{"compound": "C4H3Cl2NS", "space_group": "P2_1/c, monoclinic", "system": "at p = 3 GPa", "method": "r²SCAN+D3(BJ)", "lowest optical phonon at the zone centre (negative if imaginary) [cm⁻¹]": 25.89}
{"compound": "C6H8N2O2", "space_group": "P2_1/c, monoclinic", "method": "r²SCAN+D3(BJ)", "lowest optical phonon at the zone centre (negative if imaginary) [cm⁻¹]": 47.73}
{"compound": "RbHgTlCl6", "space_group": "P312, trigonal", "method": "DFT (PBEsol)", "lowest optical phonon at the zone centre (negative if imaginary) [cm⁻¹]": 30.52, "mean electronic relative permittivity": 3.204, "long-wavelength refractive index (mean over directions)": 1.790}
{"compound": "Na2LiRhH6", "space_group": "P-3m1, trigonal", "method": "DFT (PBEsol)", "lowest optical phonon at the zone centre (negative if imaginary) [cm⁻¹]": 133.5}
{"compound": "Ag4In2SnSb", "space_group": "Pm, monoclinic", "method": "MACE-MPA-0 (machine-learned potential)", "remark": "doubtful: it relaxed to a cell whose proportions differ from the given one's by over 8%", "lowest optical phonon at the zone centre (negative if imaginary) [cm⁻¹]": 34.94}
{"compound": "PdGaCl6", "space_group": "P-1, triclinic", "method": "PET-MAD-S 1.6 (machine-learned potential)", "lowest optical phonon at the zone centre (negative if imaginary) [cm⁻¹]": 82.40}
{"compound": "ZrNAt", "space_group": "Pmmn, orthorhombic", "method": "vdW-DF2", "lowest optical phonon at the zone centre (negative if imaginary) [cm⁻¹]": 28.51}
{"compound": "Sr4Sb2Se", "space_group": "I4/mmm", "method": "vdW-DF2", "lowest optical phonon at the zone centre (negative if imaginary) [cm⁻¹]": -42.31}
{"compound": "NiMo5", "space_group": "Cmmm, orthorhombic", "method": "EAM (force field)", "lowest optical phonon at the zone centre (negative if imaginary) [cm⁻¹]": 148.7}
{"compound": "Ru3NiGe4", "space_group": "Pm", "method": "MACE-MPA-0 (machine-learned potential)", "lowest optical phonon at the zone centre (negative if imaginary) [cm⁻¹]": 97.15}
{"compound": "InBN2", "space_group": "R3m, rhombohedral", "method": "HSE06 hybrid DFT", "lowest optical phonon at the zone centre (negative if imaginary) [cm⁻¹]": 147.7}
{"compound": "PdCuAsO", "space_group": "P4/nmm, tetragonal", "method": "SevenNet-l3i5 (machine-learned potential)", "lowest optical phonon at the zone centre (negative if imaginary) [cm⁻¹]": 42.94}
{"compound": "Fe3Pd", "space_group": "Immm", "method": "MACE-MPA-0 (machine-learned potential)", "lowest optical phonon at the zone centre (negative if imaginary) [cm⁻¹]": 107.5}
{"compound": "HgZn5S4Te2", "space_group": "R3", "method": "DFT (PBEsol)", "lowest optical phonon at the zone centre (negative if imaginary) [cm⁻¹]": 39.80}
{"compound": "C2H6IN", "space_group": "Pbca, orthorhombic", "method": "PET-OMAD-S+D3(BJ) (machine-learned potential)", "remark": "doubtful: it relaxed to a cell whose proportions differ from the given one's by over 8%", "lowest optical phonon at the zone centre (negative if imaginary) [cm⁻¹]": -57.11}
{"compound": "RbKNaAuF6", "space_group": "F-43m", "method": "SevenNet-0 (machine-learned potential)", "lowest optical phonon at the zone centre (negative if imaginary) [cm⁻¹]": -114.3}
{"compound": "Eu2PtCuAl4", "space_group": "Amm2, orthorhombic", "method": "DFT (PBEsol)", "lowest optical phonon at the zone centre (negative if imaginary) [cm⁻¹]": 82.38}
{"compound": "Ba2Ag3Se2S2", "space_group": "I4/mmm, tetragonal", "method": "PET-MAD-S 1.6 (machine-learned potential)", "lowest optical phonon at the zone centre (negative if imaginary) [cm⁻¹]": 12.29}
{"compound": "C20H20F6O4PS12", "space_group": "P-1, triclinic", "method": "rVV10", "lowest optical phonon at the zone centre (negative if imaginary) [cm⁻¹]": 36.00}
{"compound": "Sr5Ga5Pb", "space_group": "P-6m2, hexagonal", "method": "PET-MAD-S 1.6 (machine-learned potential)", "lowest optical phonon at the zone centre (negative if imaginary) [cm⁻¹]": 49.85}
{"compound": "SnGePb10", "space_group": "P3m1, trigonal", "method": "DFT (PBEsol)", "lowest optical phonon at the zone centre (negative if imaginary) [cm⁻¹]": 10.69}
{"compound": "BaSrGe4O6", "space_group": "Amm2", "method": "SevenNet-l3i5 (machine-learned potential)", "lowest optical phonon at the zone centre (negative if imaginary) [cm⁻¹]": 46.68}
{"compound": "In2Ga3N5", "space_group": "Cm, monoclinic", "method": "PET-OMat-S (machine-learned potential)", "lowest optical phonon at the zone centre (negative if imaginary) [cm⁻¹]": 97.14}
{"compound": "Ga2BN3", "space_group": "Imm2, orthorhombic", "system": "at p = 10 GPa", "method": "r2SCAN meta-GGA", "lowest optical phonon at the zone centre (negative if imaginary) [cm⁻¹]": 177.6}